Calculated properties

When a surface Ti atom (bonded to 9 Ti, and to 2 Cl of the adsorbate; 0.2 Å above the adsorbate-free surface's top heavy atom) beside reacted HfCl4 (split into Cl2Hf (on Ti) and 2 × Cl (on Ti)) on adsorbate-free Ti(0001) (surface coverage 0.84 nm⁻²) is calculated with RPBE ΔSCF on r2SCAN+rVV10 geometries (remark: its lab check passed, but had no case like this; other products may be lower), the core-level Ti 2p3/2 binding energy (from the Fermi level, calibrated to one measured line) is 453.85 eV and the core-level Ti 2p3/2 binding-energy shift (relative to the substrate's own line) is 0.12 eV.

We ran DD-r2SCAN on a Te<sub>Si</sub>-Au<sub>Si</sub> pair in Si (lowest-energy configuration for each charge state) and found that its lowest principal value of the elastic dipole (positive if it expands the crystal) (charge 0) is 4.8 eV, its middle principal value of the elastic dipole (positive if it expands the crystal) (charge 0) is 11.7 eV and its highest principal value of the elastic dipole (positive if it expands the crystal) (charge 0) is 13.6 eV.

When the product complex of the gas-phase protolysis Rh(EtCp)(cod) + N2H4 → Rh(NH2NH)(cod) + EtCpH (singlet; EtCpH: 1-ethylcyclopentadiene, cod: 1,5-cyclooctadiene) is calculated with ωB97X-D3(BJ), the H-C distance (bond that the reaction forms) is 1.10 Å and the H-C Mayer bond order (bond that the reaction forms) is 0.90.

When Tc on Mg's site in MgO (space group Fm-3m) (charge 0, spin 1/2, about D4h symmetry, nucleus: Tc with 6 O at 2.15 to 2.21 Å, part of the defect and with the most spin) is calculated with HSE06 (remark: transition-metal guests' couplings missed their lab check; the orbital term is left out, and may be large), the isotropic ⁹⁹Tc hyperfine coupling a is -361 MHz and the axial ⁹⁹Tc hyperfine coupling b (A∥ = a + 2b) is -132 MHz.

When a Vac<sub>Hf</sub>-W<sub>Hf</sub> pair in monoclinic HfO<sub>2</sub> (space group P2<sub>1</sub>/c) (spin state with total moment 1 μB for defect charge +1 and 0 μB for defect charge 0, metastable form of the defect at charge 0) is calculated with r2SCAN (remark: one charge is never the lowest (negative U); this method missed its lab check), the transition level above valence band (+1/0) is 1.01 eV and the transition level below conduction band (+1/0) is 3.57 eV.

We ran G0W0@ωB97X-D3(BJ)//ωB97X-D3(BJ) on gaseous MoH3 (name: molybdenum trihydride) (remark: not checked against measurements) and found that its binding energy of occupied level 1 (counted from the highest, with levels of like energy grouped) is 9.0 eV, its binding energy of occupied level 2 (counted from the highest, with levels of like energy grouped) is 9.2 eV, its binding energy of occupied level 3 (counted from the highest, with levels of like energy grouped) is 11.0 eV, its binding energy of occupied level 4 (counted from the highest, with levels of like energy grouped) is 11.4 eV, its binding energy of occupied level 5 (counted from the highest, with levels of like energy grouped) is 11.4 eV and its binding energy of occupied level 6 (counted from the highest, with levels of like energy grouped) is 11.7 eV.

When Ag diffusion along the coincidence interface of Cu(111) with two sheets of graphene (cell matching 12:13, misorientation 16.1°, strain on graphene -1.5%/-1.5%) is calculated with rev-vdW-DF2 (remark: the same calculation in r2SCAN missed its lab check; an idealized interface), the activation energy including any defect formation (along [-101]) is 1.36 eV, the activation energy including any defect formation (along [1-21]) is 1.36 eV, the activation energy in the easiest direction minus the bulk's is -0.34 eV and the activation energy in the easiest direction minus the bulk's, plus the segregation energy is -0.81 eV.

When an O atom (bonded to 1 In and 2 Ga; 3.80 Å from the defect) at an O vacancy holding one H (charge -1; as H on metal; the missing O was bonded to 1 In and 2 Ga; nearest metals Ga at 1.8 Å, In at 2.1 Å, Ga at 2.1 Å, Ga at 3.4 Å and Ga at 3.6 Å) in amorphous indium-gallium oxide (1:5 In:Ga) is calculated with HSE06 on r2SCAN geometries (remark: such values missed their lab check; a learned potential made the glass; metals trap two of the electrons, and in HSE06 such forms are almost never as stable as charge +1), the quadrupole coupling C_Q of ¹⁷O is 5.53 MHz.